Computed values

At the SevenNet-0 (machine-learned potential) level, Ba3Sr3La2In8 (I4/mmm, no. 139) shows a heat of formation of -0.46 eV atom⁻¹.

According to DFT (PBEsol), Ba8Zn3HgO12 (P1) has a heat of formation of -2.23 eV atom⁻¹.

According to DFT (r2SCAN), Sc4Cu4Al4In3Sn (Immm, no. 71) has a heat of formation of -0.33 eV atom⁻¹.

According to BLYP, Zr2N2O (C2/m, no. 12) (remark: doubtful: it includes the strain energy of another functional's geometry) has a heat of formation of -2.32 eV atom⁻¹.

At the rev-vdW-DF2 level, WSeTe (C2/m, no. 12) (remark: doubtful: it includes the strain energy of another functional's geometry) shows a heat of formation of -0.29 eV atom⁻¹.

According to hybrid DFT (HSE06), KNa3Ag2SbBi (Pm, no. 6) has a heat of formation of -0.38 eV atom⁻¹.

According to DFT (PBEsol), Ti2Co6B (Fm-3m) has a heat of formation of -0.43 eV atom⁻¹.

According to r2SCAN+D3(BJ), a two-dimensional structure of Hf3TiS3Se5 (Pm, no. 6) (1 layer) has a heat of formation of -1.52 eV atom⁻¹.

At the OFR2 level, Zr3TiMo2N6 (C2/m, no. 12) (remark: doubtful: it includes the strain energy of another functional's geometry) shows a heat of formation of -1.26 eV atom⁻¹.

At the hybrid DFT (HSE06) level, Na2GaBO4 (I-4, no. 82) shows a heat of formation of -2.12 eV atom⁻¹.

According to hybrid DFT (HSE06), LaAgAl4Ge2 (R-3m) (remark: doubtful: it includes the strain energy of another functional's geometry) has a heat of formation of -0.35 eV atom⁻¹.

At the LAK level, PdPtAg7 (P-6, no. 174) (remark: doubtful: it includes the strain energy of another functional's geometry) shows a heat of formation of 0.03 eV atom⁻¹.

At the PET-OMat-S (machine-learned potential) level, Ru4CoNi3Al8 (I4/mmm) shows a heat of formation of -0.70 eV atom⁻¹.

According to HSE06+D3(BJ), W2Se3Te (Pm, no. 6) (remark: doubtful: it includes the strain energy of another functional's geometry) has a heat of formation of -0.40 eV atom⁻¹.

According to hybrid DFT (HSE06), AlGa5PAs2Sb3 (Cm) has a heat of formation of -0.34 eV atom⁻¹.

At the PET-OMat-S (machine-learned potential) level, InSb3S2Te4 (P1, no. 1) (remark: doubtful: it includes the strain energy of another functional's geometry) shows a heat of formation of -0.16 eV atom⁻¹.

According to DFT (PBEsol), HfTiMn2Cu8Ga4 (I4/mmm, no. 139) has a heat of formation of -0.13 eV atom⁻¹.

At the MACE-MPA-0 (machine-learned potential) level, Cu3AgAl4O8 (R-3m, no. 166) shows a heat of formation of -2.16 eV atom⁻¹.

According to r2SCAN+D3(BJ), Ga2Al2PSbAs2 (Pm, no. 6) has a heat of formation of -0.44 eV atom⁻¹.

At the PET-OMat-S (machine-learned potential) level, CePdSb (P6_3/mmc, no. 194) shows a heat of formation of -0.99 eV atom⁻¹.

At the DFT (r2SCAN) level, Ta2Mo (I4/mmm, no. 139) shows a heat of formation of -0.15 eV atom⁻¹.

At the r2SCAN+D3(BJ) level, a sheet of Hf4ZrSe10 (C2/m) (1 layer) shows a heat of formation of -1.47 eV atom⁻¹.

At the rev-vdW-DF2 level, HfNAt (Pmmn, no. 59) (remark: doubtful: it includes the strain energy of another functional's geometry) shows a heat of formation of -1.62 eV atom⁻¹.

According to DFT (LDA), NiSbS (P213) (remark: doubtful: it includes the strain energy of another functional's geometry) has a heat of formation of -0.39 eV atom⁻¹.

According to DFT (LDA), AuInSb (P3m1, no. 156) (remark: doubtful: it includes the strain energy of another functional's geometry) has a heat of formation of -0.01 eV atom⁻¹.

At the DFT (r2SCAN) level, Pd5Ag7 (C2/m, no. 12) shows a heat of formation of -0.07 eV atom⁻¹.

According to DFT (r2SCAN), BaSrPdGa (R3m, no. 160) has a heat of formation of -0.56 eV atom⁻¹.

At the hybrid DFT (HSE06) level, Sr2Pd3ZnAlGa3 (Cm, no. 8) shows a heat of formation of -0.69 eV atom⁻¹.

At the SCAN+rVV10 level, In2GaP2Sb (Cm, no. 8) (remark: doubtful: it includes the strain energy of another functional's geometry) shows a heat of formation of -0.23 eV atom⁻¹.

According to rev-vdW-DF2, Pt3TeSe4S (Cm, no. 8) has a heat of formation of -0.38 eV atom⁻¹.

According to PET-OMAD-S (machine-learned potential), IrBiS (P2_13, no. 198) has a heat of formation of -0.32 eV atom⁻¹.

At the DFT (PBEsol) level, Ta4TiNb4 (Fmmm, no. 69) shows a heat of formation of 0.02 eV atom⁻¹.